Computed values

Within ωB97M(2)//PBE0-D3(BJ), the gas-phase reaction PMe2Cl → PMe2 + Cl is found to have a BDE_298 of 356.9 kJ mol⁻¹.
Within r²SCAN+rVV10, a surface Si atom (bonded to 4 Ni and Si, and to C of the adsorbate; 0.1 Å above the adsorbate-free surface's top heavy atom) beside reacted CF3 (split into CF2 (on Si) and F (on Si)) on bare NiSi (010) substrate (Pnma axes, b < a, c) (surface coverage 0.89 nm⁻²) (remark: the thin slab distorts; the surface is metastable, as it has a lower form; other products may be lower) is found to have a minimum bond distance r_min(Si–Ni) of 2.30 Å, a length of the longest silicon–nickel bond of 2.42 Å, a length of the Si–Si bond of 2.48 Å and a substrate–adsorbate bond distance d(Si–C) of 2.01 Å.
Within B3LYP-D4/C-PCM with no outer waters, [Ga(C3H4N2)(H2O)5]3+ in water (octahedral, singlet, ligand bound by 1 ring N, protonated at ring N; ligand, in any protonation state: pyrazole) is found to have a harmonic frequency of the highest-energy normal mode of 3787 cm⁻¹.
Within r²SCAN-D4/SMD//B3LYP-D4, the reaction in water of the HF2⁻ anion with the silicon nitride model compound Si(NHSiH3)2(OH)-NHSiH3 to break the Si–N bond (microsolvated by 3 extra waters, 1 mol/L etchant, associative route) (remark: this method missed its lab check) is found to have a ΔG_PC relative to isolated reactants (T = 25 °C) of -40.6 kJ mol⁻¹.
A palladium self-interstitial in orthorhombic PdSi (Pnma, No. 62) was studied in PBEsol + transition-state theory with r²SCAN vibrations (remark: the same calculation in r2SCAN missed its lab check on diffusion in compounds), where its log10 of the defect diffusion coefficient along the c axis in cm²/s at 300 °C equals -15.4.
Within r²SCAN on r²SCAN+rVV10 geometries, a free-standing (001) film of 6 cation layers cut from polar orthorhombic (Pca21) HfO2 (polar axis c, 1×2 cell, with 2 × (OH⁻ added on the positive face and H⁺ added on the negative face), doped with 1 Mg for Hf and 1 O vacancy per 52 Å² cell, dopants in the outermost cation layer at the polarization's positive face) (remark: the same calculation in r2SCAN+rVV10 missed its lab check; the doped film is only metastable with the dopants in the middle) is found to have a segregation energy from the film's middle (negative if favorable) of -0.536 eV per Mg.
B-doped zinc-blende AlN (4.17% of cations replaced) (no applied stress, one SQS realization with cell contents Al46B2N48) was studied in r²SCAN+rVV10, where its average Bader charge of Al equals 2.49 e, its average Bader charge of B equals 2.18 e and its average Bader charge of N equals -2.48 e.
A foreign W atom on the (111) crystal face of cubic Cu (Fm-3m, No. 225) (unreconstructed stepped (332) surface with 11.7 Å wide terraces separated by close-packed, {111}-microfaceted B steps, one W every 7.6 Å along the step direction) was studied in RPBE on rescaled PBEsol geometries (remark: not checked against measurements), where its terrace-to-step segregation energy (lowest-energy site on each, positive for enrichment at steps) equals 0.55 eV, its change in step energy per unit length on moving W from the terrace to the step equals -70 meV/Å, its log₁₀(θ_step/θ_terrace) for the most favorable step and terrace sites in the dilute Boltzmann limit at 25 °C equals 9.3, its log₁₀(θ_step/θ_terrace) for the most favorable step and terrace sites in the dilute Boltzmann limit at 200 °C equals 5.9 and its log₁₀(θ_step/θ_terrace) for the most favorable step and terrace sites in the dilute Boltzmann limit at 400 °C equals 4.1.
Within B2GP-PLYP-D3(BJ)//ωB97X-D3(BJ), the gas-phase dissociation AlH(NMe2) → Al(NMe2) + H (remark: not checked against measurements) is found to have a BDE at 0 K of 1.74 eV.
Within HSE06 on r²SCAN+rVV10 geometries, titanium-doped rocksalt GaN, dopant site fraction 12.5%, compensating cation-vacancy site fraction 4.17% (no applied stress, one SQS realization with cell contents Ga40Ti6N48) (remark: not checked against measurements) is found to have a valence-band-edge shift from the wurtzite phase, referenced to the anions of -0.44 eV and a ΔE_c relative to wurtzite (anion-aligned) of -0.68 eV.
Within HSE06 on r²SCAN geometries, an O atom (bonded to 3 In at 2.05 to 2.08 Å) in In-Ga-Zn oxide (amorphous, 3:1:2 metal atomic ratio) (pristine, quenched model 2) (remark: such values missed their lab check; a learned potential made the glass) is found to have a ¹⁷O quadrupolar coupling constant C_Q of 4.68 MHz.
Within r²SCAN+rVV10, the etch step *RuOCl + *Cl → RuOCl2(g) (the Ru is an adatom, and takes Cl from the terrace) on Ru(0001) with 6.0×10¹⁴ cm⁻² Cl adsorbed on the terrace (1.01 nm² surface cell) (remark: the open-shell product is less sure) is found to have a zero-point vibrational energy correction to the reaction energy, final state the separated products of -0.03 eV.
Within optB88-vdW//rev-vdW-DF2, the reaction BC* → B* + C* on Al/Ni-terminated NiAl(110) (remark: not checked against measurements) is found to have a ΔE_r (each adsorbed species calculated separately) of 0.05 eV.
Within LAK on r²SCAN geometries, an O atom (bonded to 1 In and 2 Ga; to 3 In and 1 Ga without the defect; 2.45 Å from the defect) at an O vacancy holding one H (charge -1; as H on metal; the missing O was bonded to 3 In and 1 Ga; nearest metals In at 1.7 Å, Ga at 2.2 Å, In at 2.2 Å, Ga at 2.5 Å and Ga at 3.5 Å) in amorphous indium-gallium oxide (2:1 In:Ga) (remark: such values missed their lab check; a learned potential made the glass; metals trap two of the electrons, and in HSE06 such forms are almost never as stable as charge +1) is found to have a ¹⁷O quadrupolar coupling constant C_Q of -5.58 MHz.
Al substituting for Cu at the (101)[010] symmetric tilt grain boundary in θ-CuAl2 (substituting for Cu on the boundary plane, one antisite atom per 0.92 nm²) was studied in r2SCAN meta-GGA (remark: not checked against measurements; a lower structure of the clean boundary exists), where its solute binding energy relative to a substitutional site in bulk CuAl2, negative if bound equals -0.02 eV.
wurtzite AlN with Ca on 25% of the cation sites and Si on 25% of the cation sites (stress-free, one quasi-random Al24Ca12Si12N48 cell) was studied in HSE06 hybrid DFT, where its static dielectric constant in the c-plane, strain-clamped equals 10.24 and its static dielectric constant along c at fixed strain equals 12.39.